wurtzite AlN, Al-site K, charge +1, spin 3/2, about C3v symmetry, nucleus: N with 4 Al at 1.90 to 1.97 Å and 1 K at 2.92 Å, 3.19 Å from the atom with the most spin / HSE06 (remark: a state with opposed spins is lower; the ground state is unsure) / a_iso(¹⁴N): 0.80 MHz / axial part b of the ¹⁴N hyperfine interaction (A∥ = a_iso + 2b): 0.15 MHz / ¹⁴N quadrupole coupling constant e²qQ/h: 0.24 MHz / asymmetry parameter of the electric-field-gradient (EFG) tensor: 0.00 / net spin within the atom's Voronoi cell: 0.022 electrons / integrated s spin density inside the atomic PAW sphere: 0.001 electrons